Computed values

When a C atom (in CH3; bonded to 3 H, and to Si of the surface) of reacted ZnMe2 (split into CH3Zn (on Ge) and CH3 (on Si)) on (2×1)-reconstructed Si₀.₅Ge₀.₅(100) with each dimer atom capped by a single H (adsorbed at a surface density of 0.82 × 10¹⁴ per cm²) is calculated with r²SCAN ΔSCF on r²SCAN+rVV10 geometries (remark: its lab check passed, but had no case like this; one random arrangement of the alloy; other products may be lower), the C 1s binding energy (referenced to the vacuum level of the adsorbate-free surface, calibrated to one measured line) is 288.97 eV.

We ran r²SCAN on HSE06 geometries on a Zr–C defect pair (Zr_{Al}–C_{Al}) in alpha-Al₂O₃ (charge -1, spin 1/2, about C1 symmetry, nucleus: O with 3 Al at 1.77 to 1.88 Å, 2.45 Å from the atom with the most spin) (remark: this charge is never the stable one; in a test radical the isotropic part was over 25% off the all-electron value) and found that its isotropic part of the ¹⁷O hyperfine tensor is -25.4 MHz and its anisotropic part b of the ¹⁷O hyperfine interaction (A∥ = a_iso + 2b) is -5.19 MHz.

When a C atom (in C9H17N2Zr; bonded to H, 2 C and Zr; one of 5 alike) of the adsorbed product of the step O-H* + ZrCp(NMe2)3 → O-Zr(C5H5)(NMe2)2* + HNMe2 on surface-hydroxylated m-HfO₂(001) (7.6 OH_br/nm²) (adsorbed at a surface density of 0.95 × 10¹⁴ per cm²) is calculated with HSE06 ΔSCF on r²SCAN+rVV10 geometries (remark: its lab check passed, but had no case like this; the product may have lower forms), the C 1s binding energy (referenced to the vacuum level of the adsorbate-free surface, calibrated to one measured line) is 289.93 eV.

We ran r²SCAN ΔSCF on r²SCAN+rVV10 geometries on a surface Ta atom (bonded to 5 N, and to Br of the adsorbate; 0.5 Å below the adsorbate-free surface's top heavy atom; one of 2 alike) beside reacted Br2 (split into 2 × Br (on Ta)) on distorted cubic TaN(100) without adsorbates (adsorbed at a surface density of 0.65 × 10¹⁴ per cm²) (remark: its lab check passed, but had no case like this; the thin slab distorts; the surface is metastable, as it has a lower form; the slab is probably too thin, so it may be 0.4 eV off; other products may be lower) and found that its ΔEB(Ta 4f7/2) relative to the substrate line is -0.02 eV, its Ta 4f7/2 initial-state shift vs. the substrate line is -0.12 eV and its Ta 4f7/2 XPS shift due to final-state effects, measured from the substrate's own peak is 0.10 eV.

We ran TASK on r²SCAN geometries on MgZnO2 (Pmc21) with Ce on 3.12% of the Zn sites (6.6×10²⁰ cm⁻³) (ordered alloy, periodic array of neutral dopants, at the undoped r2SCAN lattice, no spin-orbit coupling) (remark: not checked against measurements) and found that its EF relative to the CB edge (undoped host, equal number of excess electrons, jellium countercharge) is 0.691 eV.

We ran harmonic transition-state theory on rev-vdW-DF2 on the reaction SiClN(CH3)2* → N(CH3)2* + SiCl* on Ni/Si-terminated NiSi(010) (axes b < a < c) (remark: this method missed its lab check on barriers) and found that its log10(kf/s⁻¹) at 200 °C is 10.3, its log10(kf/s⁻¹) at 300 °C is 10.9, its log10(kf/s⁻¹) at 400 °C is 11.2 and its log10 of the reverse rate coefficient in s⁻¹ per surface site at 300 °C, for unit coverages of the reacting species is 11.4.

We ran HSE06 on r²SCAN geometries on an O atom (bonded to 4 In; 2.69 Å from the defect) at an O vacancy holding one H (charge +1; as H on metal; the missing O was bonded to 4 In; nearest metals In at 2.1 Å, In at 2.2 Å, In at 2.2 Å, In at 2.4 Å and In at 3.8 Å) in amorphous indium zinc oxide with an atomic In:Zn ratio of 5:1 (remark: such values missed their lab check; a learned potential made the glass; includes a lasting rearrangement of the glass) and found that its ¹⁷O NMR quadrupolar coupling parameter C_Q is -2.56 MHz.

We ran LAK on r²SCAN geometries on an In atom (bonded to 5 O; 3.59 Å from the defect) at an O vacancy with one H 2.9 Å away (charge -1; as H on metal; the missing O was bonded to 3 In and 1 Zn; the metals nearest to the vacant site are In at 1.9 Å, In at 2.1 Å, Zn at 2.2 Å, In at 2.2 Å and In at 3.6 Å) in amorphous multicomponent oxide with In, Ga and Zn cations in a mole ratio of 4:1:1 (remark: such values missed their lab check, which had only other elements; a learned potential made the glass; it may ionize in a larger cell; metals trap two of the electrons, and in HSE06 such forms are almost never as stable as charge +1) and found that its ¹¹⁵In quadrupole coupling C_Q (eQV_zz/h) is 87 MHz.

We ran DD-RSH-CAM on Ag on Al's site in Al7BN8 [Cm] (an ordered alloy, on the 4b site with 4 N neighbours at a mean 1.90 Å) (remark: less sure for a partly filled d or f shell; a charge may not be stable; the carriers may be the host's own) and found that its transition level (4−/2−) above Ev is 5.86 eV and its transition level (4−/2−) below Ec is 0.03 eV.

We ran r2SCAN on Ga on As's site at the Ga core of the Lomer edge dislocation in GaAs [F-43m] (Burgers vector 1/2⟨110⟩, line along ⟨110⟩, glide plane (001), core structure: 5/7 ring, one defect per 16.0 Å of line) (remark: this method missed its lab check in Si; may be much too strong, as the cell's other dislocations add to the shear; the clean dislocation would itself be charged; the crystal between the cell's cores is strongly sheared) and found that its binding energy to the dislocation, positive if they attract, Fermi level 47% of the way up the gap, charge 0 at the core and -1 in the bulk is 0.71 eV.

We ran HSE06 on r²SCAN geometries on an O atom (bonded to 2 Ga and 1 Zn; 3.73 Å from the defect) at interstitial H (charge -1; as H on metal; nearest metals Zn at 1.6 Å, Zn at 1.7 Å, Zn at 2.8 Å, Zn at 2.8 Å and Ga at 2.9 Å) in amorphous multicomponent oxide with In, Ga and Zn cations in a mole ratio of 1:3:6 (remark: such values missed their lab check; a learned potential made the glass; usually not the lowest form at this charge; includes a lasting rearrangement of the glass) and found that its ¹⁷O NMR quadrupolar coupling parameter C_Q is 6.21 MHz.

When a freestanding 0.83-nm-thick (110)-oriented thin film of HfSi₂ [No. 63] (atomic layers: 14, termination: Si on both faces, as-cut spacing to next Si layer: 0.38 Å, temperature: 300 K, transport direction: [1-10]) is calculated with PBEsol on rescaled r²SCAN geometries (remark: not checked against measurements), the ballistic conductance per width G/W at -0.2 eV relative to the Fermi level is 3.93 G₀/nm, the ballistic conductance per width G/W at -0.1 eV relative to the Fermi level is 3.64 G₀/nm, the ballistic conductance per width G/W at +0.1 eV relative to the Fermi level is 2.34 G₀/nm and the ballistic conductance per width G/W at +0.2 eV relative to the Fermi level is 2.50 G₀/nm.

When the reaction of HF with the zirconium silicate model compound Zr(OSiH₃)₂(OH)-OSiH₃ to break the Zr–O bond under aqueous conditions (3 added explicit waters, c(etchant) = 1 mol/L, via initial addition of the new group to the metal) is calculated with PBE0-D3(BJ)/SMD//B3LYP-D4 (remark: this method missed its lab check; the metal has fewer neighbors than in many solids, so may react far more easily than its film; the metal may hold too few waters; ωB97M-V's barriers on metals are below measured ones; forms with a further bridge, which can be much lower, were left out), the ΔG‡(25 °C, largest rise from reactants or any earlier minimum) is 48.7 kJ mol⁻¹ and the log10 of the Eyring rate constant per bond (s⁻¹) at 25 °C and 1 M etchant is 4.3.

We ran PBEsol ΔSCF on r²SCAN+rVV10 geometries on a C atom (bonded to O and S) of intact adsorbed COS on adsorbate-free Ru (0001) facet (adsorbed at a surface density of 0.99 × 10¹⁴ per cm²) (remark: its lab check passed, but had no case like this; at best metastable, as a reacted form is lower) and found that its C 1s core-level binding energy (CLBE, Fermi-level reference, aligned to one measured peak) is 286.73 eV.

We ran PBE0-D3(BJ) on r²SCAN+rVV10 geometries on the reaction Si-O + H2S → Si-SH + H-O of one molecule with one Si-O bond in organosilicate glass (SiCOH) with CH2 as a quarter of its bridges (modelled as Si32C16O48H32) (at one 1.62 Å bond picked as typical, with the attacked Si bonded to 4 O, and the leaving O to 2 Si at an angle of 136° to the bond) (remark: the glass is a bond-switching model; leaves out any barrier to the bond's final parting) and found that its theoretical Γ-point band gap of the cell at the transition state is 5.84 eV.

We ran r²SCAN molecular dynamics on the recoil ejection of Al from the surface of (110)-oriented NiAl with 4.3 × 10¹⁴ chlorine atoms/cm² added to its bare surface (kick along the outward normal to the Al atom, which has 6 Al-Ni, 4 Al-Al and 1 Al-Cl bonds to the surface and lies 1.92 Å below the highest atom, 0.92 nm² cell at 0 K, one trajectory after a recoil of 9.264 eV) and found that its restoring force F acting on the recoiling Al atom at 6.7 fs is 2.68 eV/Å, its restoring force F acting on the recoiling Al atom at 13.94 fs is 4.76 eV/Å, its restoring force F acting on the recoiling Al atom at 22.16 fs is 2.38 eV/Å, its restoring force F acting on the recoiling Al atom at 30.9 fs is 1.17 eV/Å, its restoring force F acting on the recoiling Al atom at 40.14 fs is 0.90 eV/Å and its restoring force F acting on the recoiling Al atom at 51.67 fs is 0.89 eV/Å.

When an O atom (bonded to 2 In and 1 Ga at 1.81 to 2.10 Å) in amorphous multicomponent oxide with In, Ga and Zn cations in a mole ratio of 2:3:1 (quenched sample no. 3, free of defects) is calculated with r2SCAN (remark: such values missed their lab check; a learned potential made the glass), the ¹⁷O NMR quadrupolar coupling parameter C_Q is 5.64 MHz and the η (EFG) is 0.71.

When Mn incorporated on the Zn sublattice in ZnO (1 × 10^20 defects per cm^3, each with charge +1 and 4 unpaired electrons, no phonon scattering by free carriers) is calculated with r²SCAN + T-matrix and Boltzmann transport (remark: this method missed its lab check on dopants that give free carriers; the defect's scattering is probably a little low; leaves out scattering by the defect's spin or reorientation), the in-plane (⊥ c) lattice thermal conductivity at 300 K is 35.7 W m-1 K-1 and the lattice contribution to the thermal conductivity in the c direction at 300 K is 37.6 W m-1 K-1.

When the gas-phase oxidative addition Cu(acac) + NH3 → CuH(acac)(NH2) (acac: acetylacetonate) is calculated with ωB97M-V//ωB97X-D3(BJ) (remark: this method missed its lab check on transition metals' reaction enthalpies; a species has a lower, rearranged form; a species is a high-lying triplet, not what would really form), the enthalpy of reaction at 298 K is 218.5 kJ mol⁻¹, the Gibbs free energy of reaction at 100 °C and 1 bar is 263.2 kJ mol⁻¹, the Gibbs free energy of reaction at 200 °C and 1 bar is 275.2 kJ mol⁻¹, the Gibbs free energy of reaction at 300 °C and 1 bar is 286.9 kJ mol⁻¹ and the Gibbs free energy of reaction at 400 °C and 1 bar is 298.2 kJ mol⁻¹.

When SiHI₂* → SiI₂* + H* on Cl-precovered, Si-terminated Mo₃Si(110) (4.4 Cl/nm²) (A = 1.35 nm²) is calculated with harmonic transition-state theory on RPBE//rev-vdW-DF2, the log10 of the reverse rate coefficient in s⁻¹ per surface site at 300 °C, for unit coverages of the reacting species is 12.4.

When wurtzite ZnO co-doped with Li (4.17% of cation sites) and Al (4.17% of cation sites) (no applied stress, one quasirandom Zn₄₄Li₂Al₂O₄₈ supercell, lowest-energy route found for polarity inversion of 48 f.u., path unconstrained) is calculated with LDA (remark: not checked against measurements), the barrier height for polarization switching is 61.2 meV per formula unit.

When Ir incorporated on the In sublattice in bixbyite In₂O₃ (In site, CN = 6 (O), d_avg = 2.18 Å, M = 3 μB (q = +3), 2 μB (q = +2)) is calculated with r2SCAN (remark: one charge would lose its carrier to a band; the host itself traps this carrier about as well; this method missed its lab check), the triple donor level (2+/3+) above Ev is -0.03 eV and the triple donor level (2+/3+) below Ec is 1.70 eV.

We ran HSE06 ΔSCF on r²SCAN geometries on a Zn atom (neighbours O at 1.90, 1.97, 2.01 and 2.15 Å; nearest metal Zn at 2.70 Å; 2.72 Å from the defect) at an O vacancy (charge +2; the missing O was bonded to 4 Zn; nearest metals Zn at 1.7 Å, Zn at 2.4 Å, Zn at 2.7 Å, Zn at 2.9 Å and In at 3.1 Å) in amorphous In-Zn oxide (In:Zn = 1:5) (remark: not checked against measurements; a learned potential made the glass; includes a lasting rearrangement of the glass; without the cell's charged background, about 0.2 eV higher per unit of positive charge) and found that its Zn 2p core-level binding energy shift relative to the Zn average in the defect-free film is 0.73 eV.

We ran r2SCAN on a Ga atom (bonded to 4 O; 3.36 Å from the defect) at an O vacancy holding one H (charge -1; as H on metal; the missing O was bonded to 2 Ga and 1 Zn; nearest metals Ga at 1.4 Å, Ga at 2.0 Å, Zn at 2.0 Å, Ga at 3.3 Å and Ga at 3.5 Å) in amorphous gallium zinc oxide with an atomic Ga:Zn ratio of 1:1 (remark: not checked against measurements; a learned potential made the glass; metals trap two of the electrons; includes a lasting rearrangement of the glass; without the cell's charged background, about 0.2 eV higher per unit of positive charge; with the core hole its sign may differ) and found that its initial-state Ga 1s binding energy relative to the average for gallium in the defect-free film is -0.16 eV and its initial-state contribution to the Ga 1s binding energy shift, referenced to the same atom with no defect present is 0.12 eV.